When ThOs₂Sn (Fm-3m, cubic) is calculated with r²SCAN, the density is 15.30 g/cm³, the energy above competing phases is 509 meV/atom and the cohesive energy is 6.24 eV/atom. When CsRb₂YF₆ (P-31c, trigonal) is calculated with r²SCAN, the density is 3.41 g/cm³, the energy above competing phases is 30 meV/atom and the cohesive energy is 4.69 eV/atom. We ran r²SCAN on TmAl₂ (Fd-3m, cubic) and found that its density is 6.35 g/cm³, its energy above competing phases is -93 meV/atom and its states at Fermi level is 0.60 per eV per atom. When it is measured, the density is 6.286 g/cm³ (X-ray density). We ran r²SCAN+rVV10 on Rb₂PdS₂ (Immm, orthorhombic) and found that its density is 4.39 g/cm³, its energy above competing phases is -70 meV/atom and its cohesive energy is 3.52 eV/atom.